monoclinic MgCdW2O8 [P2, #3]
functional: DFT-PBEsol
calculated smallest direct gap: 3.143 eV

high quartz (SiO2), 4 GPa
functional: DFT-PBEsol
density: 2.475 g/cm^3
mean nearest-neighbour (NN) spacing: 1.606 angstrom
shortest interatomic distance involving Si: 1.606 angstrom
experimental value: SiO2 (β-quartz, P6222) at ambient pressure: density 2533 kg/m³ (high-temperature phase)

YInN2 [R-3m]
functional: rev-vdW-DF2
mean atomic volume: 13.8 Å³/atom

ZrNb5N6 [R32], +4.5% biaxial strain in the (10-10) plane
functional: DFT-PBEsol
remark: doubtful: the average over energy may be far from the value at the Fermi level itself, and can even change the other way
electronic density of states near the Fermi level (within about 0.4 eV): 0.289 states/eV per atom

BeSiCSe, 2D sheet, with the lattice vectors of BeSiCTe
functional: DFT-PBE
remark: doubtful
conduction band minimum below the vacuum level: 4.46 eV

Li3Fe3TiO8 [R-3m]
functional: DFT-r2SCAN
highest spin moment of any atom: 4.100 Bohr magnetons

tetragonal CaPd2Si2 [I4/mmm, #139], with the lattice vectors of YPd2Si2
functional: DFT-PBE
product of resistivity and electron mean free path along the c direction: 11.80 10⁻¹⁶ Ω m²

rhombohedral K4PbCSe [R3m, #160]
functional: PBE+D3(BJ)
lattice constant a: 5.286 angstrom
cell length c: 31.89 angstrom
density: 2.934 g/cm^3
mean nearest-neighbour (NN) spacing: 2.879 angstrom

W6Mo [Fmmm], +0.75% uniaxial strain along [010]
functional: r2SCAN+rVV10
electronic density of states near the Fermi level (within about 0.2 eV): 0.416 states/eV per atom
energy relative to the unstrained structure: 1.176 meV per atom
axial stress under uniaxial loading (tensile positive): 3.301 GPa

CsCl-type RuSi [Pm-3m], +2.4% shear strain between [001] and [110]
functional: PET-OMat-S (machine-learned potential)
remark: without LO-TO splitting
highest phonon wavenumber at q = 0 (without LO–TO splitting): 260 1/cm

monoclinic GeSiO4 [P2_1, #4], under biaxial strain of -2.4% in the (100) plane
functional: DFT-HSE06
calculated smallest direct gap: 5.766 eV

MgPbO3 [R3c], at 5 GPa
functional: PW91
calculated smallest direct gap: 1.172 eV